DFT results

With G₀W₀@r²SCAN + r²SCAN relaxation energies, we obtain for yttrium incorporated on the carbon sublattice in 3C-SiC in F-43m (remark: a charge may not be stable; less sure for a partly filled d or f shell; not converged with the cell's size; not checked against measurements) a transition level above valence band (+1/0) of 1.77 eV.
Calculations on the aqueous cleavage of the Si-O bond of Si(OH)-O at a corner of the cage Si4O6, whose other corners bear H (a cluster model of SiO2) by water (neat H₂O, associative path, 3 added explicit H₂O) with ωB97M-V/SMD//B3LYP-D4 (remark: this method missed its lab check) yield a Gibbs energy of the reactant complex relative to the separated reactants (25 °C) of 14.5 kJ/mol, a Gibbs energy of the first transition state relative to the separated reactants (Si-O forms, 25 °C) of 36.0 kJ/mol, a Gibbs energy of the first intermediate relative to the separated reactants (adduct, 25 °C) of 26.8 kJ/mol, a Gibbs energy of the second intermediate relative to the separated reactants (adduct, 25 °C) of 47.2 kJ/mol, a Gibbs energy of the third transition state relative to the separated reactants (Si-O breaks and H transfer, 25 °C) of 62.5 kJ/mol and a Gibbs energy of the product complex relative to the separated reactants (25 °C) of -57.2 kJ/mol.
With transition-state theory on r²SCAN+rVV10, we obtain for the reaction Ta(NMe2)5 → Ta(NMe2)4* + NMe2* (Ta(NMe2)5 = pentakis(dimethylamido)tantalum) on clean Co(0001) (10 Pa gas pressure, 0.84 nm² cell) (remark: this method missed its lab check on sticking probabilities; crowded by its periodic images; the product can fall back, so it assumes a further step that takes 1 s; with estimated vibrations) a log10 of the net rate per site in s⁻¹, ignoring competing reactions (150 °C) of -1.1, a log10 of the net rate per site in s⁻¹, ignoring competing reactions (250 °C) of -2.5, a log10 of the net rate per site in s⁻¹, ignoring competing reactions (350 °C) of -4.7 and a log10 of the net rate per site in s⁻¹, ignoring competing reactions (450 °C) of -6.3.
Calculations on a substitutional boron atom neighboring a single vacancy in Si (total spin moment of 1 μB in the 0 charge state and 2 μB in the -1 charge state) with DD-r²SCAN (remark: the spin is unsure; such values missed their lab check) yield a relaxation energy (charge 0, from the geometry of charge -1) of 0.17 eV, a Huang Rhys factor (charge 0, from the geometry of charge -1) of 13, an effective phonon energy (charge 0, along the 0/-1 configuration coordinate) of 13 meV, a relaxation energy (charge -1, from the geometry of charge 0) of 0.22 eV, a Huang Rhys factor (charge -1, from the geometry of charge 0) of 15 and an effective phonon energy (charge -1, along the 0/-1 configuration coordinate) of 15 meV.